the first transition state in the aqueous cleavage of the In-As bond of In(OH)2(H2O)-AsH2 (a cluster model of InAs) by OH⁻ (no further explicit waters, etchant at 1 mol/L, hydrolysis; at this point: In-O forms and In-As breaks) was studied in B3LYP-D4/C-PCM, where its In-As distance (bond to the leaving group) equals 3.744 Å, its magnitude of the imaginary frequency equals 55 cm-1, its In-O distance (forming bond) equals 2.240 Å and its angle between the forming bond and the bond to the leaving group equals 59 degrees.